{"compound": "CdI2-type hafnium(IV) sulfide", "system": "-1.5% isotropic strain within the (0001) plane", "method": "PBE0", "theoretical smallest valence-to-conduction band gap at the same k-point [eV]": 3.313}
{"compound": "CrB-type calcium monosilicide", "method": "PBEsol", "remark": "doubtful", "mean carrier speed at the Fermi energy [10⁵ m/s]": 3.426}
{"compound": "Mg6GeZnSe8", "space_group": "No. 12", "method": "MACE-MPA-0 (machine-learned potential)", "atomic volume [Å3/atom]": 21}
{"compound": "AgGaB4C4", "space_group": "No. 10", "method": "PBE", "ρ [g/cc]": 4.214, "average nearest-neighbor distance [Å]": 1.688, "unit-cell parameter a [Å]": 4.729, "lattice parameter b [Å]": 2.778, "unit-cell parameter c [Å]": 8.212, "conventional unit cell angle β [deg]": 100.8}
{"compound": "PdAu4", "space_group": "No. 12", "system": "+1.5% isotropic strain within the (010) plane", "method": "PBEsol", "remark": "doubtful", "ΔE vs. the undeformed cell [meV per atom]": 2.785}
{"compound": "AlGa3O6", "space_group": "No. 8", "system": "[001] axis strained uniaxially by -1%", "method": "GFN1-xTB (tight binding)", "ΔE vs. the undeformed cell [meV per atom]": 0.638, "uniaxial stress (+ tensile, − compressive) [GPa]": -1.838}
{"compound": "Zn5S2Se3", "space_group": "No. 119", "system": "+1.5% isotropic strain within the (100) plane", "method": "PBE+D3(BJ)", "atomic volume [Å3/atom]": 22}
{"compound": "InVTe4", "space_group": "No. 187", "system": "spin-polarized, FM", "method": "PBE+D3(BJ)", "atomic volume [Å3/atom]": 27}
{"compound": "Au3Pd5Sn8", "space_group": "No. 6", "method": "PBEsol", "atomic volume [Å3/atom]": 21}
{"compound": "W2Mo2S7Se", "system": "two-dimensional (2D) nanosheet", "method": "PBE", "electron effective mass [mₑ]": 0.42}
{"compound": "zircon-type ScPO4", "space_group": "I41/amd", "system": "+2% biaxial strain in the (001) plane", "method": "MACE-MPA-0 (machine-learned potential)", "ΔE vs. the undeformed cell [meV per atom]": 4.770, "average in-plane stress (tensile positive) [GPa]": 3.336}
{"compound": "Sn2C5Si", "space_group": "No. 156", "method": "PBE", "average DOS within approximately ±0.2 eV of the Fermi level [states/eV per atom]": 0.235}
{"compound": "Ni3Zn3GaSb", "space_group": "Amm2", "system": "-2.4% biaxial strain in the (001) plane", "method": "PBEsol", "average DOS within approximately ±0.2 eV of the Fermi level [states/eV per atom]": 0.431, "ΔE vs. the undeformed cell [meV per atom]": 6.876, "average in-plane stress (tensile positive) [GPa]": -3.346}
{"compound": "c-sodium tetraselenophosphate", "method": "LDA", "atomic volume [Å3/atom]": 22}
{"compound": "TaSiC2", "space_group": "No. 6", "method": "PBE", "average DOS within approximately ±0.4 eV of the Fermi level [states/eV per atom]": 0.270}
{"compound": "Li2AuBi", "space_group": "No. 216", "system": "at a pressure of 7.5 GPa", "method": "PBE", "average DOS within approximately ±0.2 eV of the Fermi level [states/eV per atom]": 0.107}
{"compound": "spinel cadmium indium oxide", "system": "+0.75% isotropic strain within the (001) plane", "method": "PET-MAD-S 1.6 (machine-learned potential)", "ΔE vs. the undeformed cell [meV per atom]": 0.571, "average in-plane stress (tensile positive) [GPa]": 0.905}
{"compound": "Cd2MgZnSe4", "space_group": "P2221", "method": "PBEsol", "atomic volume [Å3/atom]": 26}
{"compound": "W3VGeSi7", "space_group": "I4mm", "method": "PBE", "ΔEf [eV atom⁻¹]": -0.3}
{"compound": "Al3PAsSb", "space_group": "No. 156", "system": "at a pressure of 4 GPa", "method": "PBE+D2", "theoretical smallest valence-to-conduction band gap at the same k-point [eV]": 0.716}
{"compound": "Fe3SnGe", "space_group": "No. 160", "system": "-0.75% isotropic strain within the (0001) plane", "method": "PBE", "unit-cell parameter a [Å]": 5.144, "unit-cell parameter c [Å]": 19.40, "ρ [g/cc]": 8.040, "average nearest-neighbor distance [Å]": 2.542, "minimum first-shell distance around Sn [Å]": 2.581, "maximum first-shell Sn–neighbour separation r_max [Å]": 2.778}
{"compound": "RbGaH4", "space_group": "No. 119", "system": "shear strain of +4.5% between the [001] and [110] directions", "method": "HSE06@PBE", "theoretical band gap Eg [eV]": 5.0}
{"compound": "La2LuScO6", "space_group": "Pm", "method": "PBE", "electron effective mass [mₑ]": 0.67}
{"compound": "Hg2NCl", "space_group": "R3m", "system": "at 2 GPa", "method": "PBE", "theoretical band gap Eg [eV]": 0.0}